formula	case	method	remark	result
amorphous In-Ga-Zn oxide (In:Ga:Zn = 2:3:1)	O atom (bonded to 3 In and 1 Ga; 3.01 Å from the defect) at an O vacancy holding two H (charge +2; as one H on metal and a hydroxyl; the missing O was bonded to 1 In and 2 Ga; nearest metals Ga at 2.0 Å, In at 2.0 Å, Ga at 2.5 Å, Zn at 3.5 Å and Ga at 3.5 Å)	r²SCAN	such values missed their lab check; a learned potential made the glass	quadrupole coupling C_Q of ¹⁷O 2.11 MHz; field-gradient asymmetry η 0.75
InGaZnO4 in a low-density amorphous state at 5.53 g/cm³	O atom (bonded to 1 Ga and 2 Zn; 2.66 Å from the defect) at interstitial H (charge -1; as H on metal; nearest metals Zn at 1.6 Å, Zn at 1.7 Å, In at 3.2 Å, In at 3.4 Å and Zn at 3.4 Å)	LAK on r2SCAN geometries	such values missed their lab check; a learned potential made the glass; usually not the lowest form at this charge	quadrupole coupling C_Q of ¹⁷O 5.85 MHz
amorphous InGaZnO_x (In/Ga/Zn molar ratio 3/1/2)	O atom (bonded to 2 In and 2 Zn at 1.99 to 2.15 Å), undefected host, quenched structure no. 1	r²SCAN	such values missed their lab check; a learned potential made the glass	quadrupole coupling C_Q of ¹⁷O 1.71 MHz; field-gradient asymmetry η 0.67
amorphous In-Zn oxide (In:Zn = 1:3)	O atom (bonded to 1 In and 3 Zn; 3.89 Å from the defect) at an O vacancy holding one H (charge -1; as H on metal; the missing O was bonded to 1 In and 3 Zn; nearest metals Zn at 1.5 Å, Zn at 1.8 Å, In at 2.0 Å, Zn at 2.5 Å and Zn at 3.1 Å)	HSE06 on r2SCAN geometries	such values missed their lab check; a learned potential made the glass; it may ionize in a larger cell; metals trap two of the electrons, and in HSE06 such forms are almost never as stable as charge +1	quadrupole coupling C_Q of ¹⁷O 2.71 MHz
amorphous InGaZnO_x (In/Ga/Zn molar ratio 4/1/1)	O atom (bonded to 4 In; 3.84 Å from the defect) at interstitial H (charge +1; as a hydroxyl; nearest metals Zn at 2.3 Å, In at 2.6 Å, Ga at 2.7 Å, In at 2.7 Å and In at 2.9 Å)	LAK on r2SCAN geometries	such values missed their lab check; a learned potential made the glass; includes a lasting rearrangement of the glass	quadrupole coupling C_Q of ¹⁷O -1.09 MHz
amorphous InGaZnO_x (In/Ga/Zn molar ratio 1/2/1)	O atom (bonded to 1 In, 1 Ga and 2 Zn at 1.94 to 2.35 Å), undefected host, quenched structure no. 1	r²SCAN	such values missed their lab check; a learned potential made the glass	quadrupole coupling C_Q of ¹⁷O -2.48 MHz; field-gradient asymmetry η 0.81
amorphous InGaZnO_x (In/Ga/Zn molar ratio 1/1/2)	O atom (bonded to 2 In, 1 Ga and 1 Zn; 3.37 Å from the defect) at interstitial H (charge -1; as a hydroxyl; nearest metals Zn at 2.3 Å, Zn at 2.3 Å, Ga at 2.5 Å, Ga at 2.8 Å and In at 3.0 Å)	r²SCAN	such values missed their lab check; a learned potential made the glass; metals trap two of the electrons, and in HSE06 such forms are almost never as stable as charge +1	quadrupole coupling C_Q of ¹⁷O 2.33 MHz; field-gradient asymmetry η 0.46
amorphous InGaZnO_x (In/Ga/Zn molar ratio 3/1/1)	O atom (bonded to 2 In and 1 Ga; to 3 In and 1 Ga without the defect; 2.99 Å from the defect) at interstitial H (charge -1; as a hydroxyl; nearest metals Ga at 2.3 Å, In at 2.5 Å, In at 2.5 Å, In at 2.8 Å and Ga at 2.9 Å)	LAK on r2SCAN geometries	such values missed their lab check; a learned potential made the glass; it may ionize in a larger cell; metals trap two of the electrons, and in HSE06 such forms are almost never as stable as charge +1; includes a lasting rearrangement of the glass	quadrupole coupling C_Q of ¹⁷O 3.71 MHz
amorphous oxide of Ga and Zn in the atomic ratio 1:5	O atom (bonded to 1 Ga and 2 Zn; 2.90 Å from the defect) at an O vacancy (charge 0; the missing O was bonded to 1 Ga and 2 Zn; nearest metals Ga at 1.6 Å, Zn at 1.6 Å, Zn at 1.7 Å, Zn at 3.2 Å and Ga at 3.3 Å)	r²SCAN	such values missed their lab check; a learned potential made the glass	quadrupole coupling C_Q of ¹⁷O 4.55 MHz; field-gradient asymmetry η 0.26
amorphous InGaZnO_x (In/Ga/Zn molar ratio 3/2/1)	O atom (bonded to 2 In and 1 Ga; 3.30 Å from the defect) at an O vacancy (charge +2; the missing O was bonded to 3 In and 1 Ga; nearest metals In at 2.1 Å, In at 2.5 Å, In at 2.5 Å, Ga at 2.8 Å and Ga at 3.7 Å)	r²SCAN	such values missed their lab check; a learned potential made the glass	quadrupole coupling C_Q of ¹⁷O 6.14 MHz; field-gradient asymmetry η 0.47
amorphous In-Zn oxide (In:Zn = 1:1)	O atom (bonded to 1 In and 3 Zn; 3.23 Å from the defect) at an O vacancy (charge +2; the missing O was bonded to 1 In and 3 Zn; nearest metals Zn at 2.3 Å, Zn at 2.3 Å, Zn at 2.5 Å, In at 2.5 Å and Zn at 3.0 Å)	HSE06 on r2SCAN geometries	such values missed their lab check; a learned potential made the glass	quadrupole coupling C_Q of ¹⁷O -2.91 MHz
amorphous InGaZnO_x (In/Ga/Zn molar ratio 5/1/3)	O atom (bonded to 2 In, 1 Ga and 1 Zn; 3.13 Å from the defect) at interstitial H (charge +1; as a hydroxyl; nearest metals In at 2.6 Å, Zn at 2.6 Å, In at 2.6 Å, In at 2.6 Å and In at 2.7 Å)	HSE06 on r2SCAN geometries	such values missed their lab check; a learned potential made the glass	quadrupole coupling C_Q of ¹⁷O -2.67 MHz
amorphous In-Ga-Zn oxide (In:Ga:Zn = 1:3:6)	O atom (bonded to 1 Ga and 3 Zn at 1.91 to 1.98 Å), defect-free, quenched sample 3	HSE06 on r2SCAN geometries	such values missed their lab check; a learned potential made the glass; the sign means little, as η is near 1	quadrupole coupling C_Q of ¹⁷O 1.87 MHz
amorphous In-Ga-Zn oxide (In:Ga:Zn = 4:2:3)	O atom (bonded to 1 In and 2 Ga; 2.95 Å from the defect) at interstitial H (charge +1; as a hydroxyl; nearest metals Ga at 2.5 Å, In at 2.5 Å, In at 2.6 Å, Ga at 2.7 Å and In at 2.8 Å)	HSE06 on r2SCAN geometries	such values missed their lab check; a learned potential made the glass	quadrupole coupling C_Q of ¹⁷O 5.89 MHz
amorphous oxide of In and Zn in the atomic ratio 2:1	O atom (bonded to 4 In at 2.05 to 2.44 Å), undefected host, quenched structure no. 2	r²SCAN	such values missed their lab check; a learned potential made the glass	quadrupole coupling C_Q of ¹⁷O 1.45 MHz; field-gradient asymmetry η 0.28
amorphous In-Ga-Zn oxide (In:Ga:Zn = 2:1:3)	O atom (bonded to 1 In and 2 Ga; to 2 In and 2 Ga without the defect; 3.28 Å from the defect) at an O vacancy holding one H (charge -1; as H on metal; the missing O was bonded to 2 In, 1 Ga and 1 Zn; nearest metals In at 2.1 Å, Zn at 2.1 Å, Ga at 2.1 Å, In at 2.2 Å and Zn at 3.3 Å)	HSE06 on r2SCAN geometries	such values missed their lab check; a learned potential made the glass; metals trap two of the electrons, and in HSE06 such forms are almost never as stable as charge +1; includes a lasting rearrangement of the glass; the sign means little, as η is near 1	quadrupole coupling C_Q of ¹⁷O -3.16 MHz